Calculated properties

r2SCAN run on φ-AgIn2 in I4/mcm, Ni substituting for In, 1 in 16 finished: lattice constant a = 6.906 Å, lattice constant c = 5.611 Å, mean distance from the doped site to its 15 nearest neighbours = 3.391 Å, change in volume per atom = -0.807 %
LDA run on RuIrO4 in I41md, (100) surface, 9.5 Å film finished: work function = 5.77 eV
r2SCAN+D3(BJ) run on Cu1 Na5 O2 Te1 in No. 123, substitutional I impurity at the Te site (I(Te)), 1 out of 4 finished: substitution energy = 0.37 eV
r2SCAN run on Ba5Cr5O14 in P-3m1, S substituting for O (2-fold site), 1 in 14 (remark: not the ground state) finished: lattice constant a = 5.746 Å, lattice constant c = 12.42 Å, mean distance from the doped site to its nearest neighbour = 2.128 Å, change in volume per atom = 4.246 %
HSE06 run on B11 TiAg in P4/nmm, Fe substituting for Ag, 1 in 16 (remark: doubtful) finished: substitution energy = 0.60 eV
LDA run on Al2 As6 Ga3 In1 in No. 6, neutral missing Al atom (v(Al)) (site 1 of 2), 48-atom cell, chemical potentials of the pure elements (remark: doubtful: it includes the strain energy of another functional's geometry) finished: formation energy = 3.98 eV
r2SCAN+D3(BJ) run on CsTl2NbTe4 in I-42m finished: volume = 39.2 Å³/atom
PET-OMat-S (machine-learned potential) run on Sc4AsSe4 in I4/m, (110) surface, 6.0 Å film finished: surface energy = 0.83 J/m2